crystal & space group & case & theory & density of states N(E) averaged over approximately E$_F$ ± 0.4 eV [states/eV per atom] \\
\hline
Ti5In11 & P4mm & - & MS0 & 0.486 \\
hafnium nitride (Hf$_5$N$_2$) & P$\bar{1}$, No. 2 & substitutional Bi impurity at the Hf site (site 3 of 3), 1 in 20 & HSE06 & 0.388 \\
Hf-Pd-Zn compound HfPd$_5$Zn & P4/mmm, No. 123 & - & r²SCAN+D3(BJ)-ATM & 0.480 \\
Ti4NbCN4 & R3m & neutral Nb vacancy, 40-atom cell & r²SCAN+SOC & 0.335 \\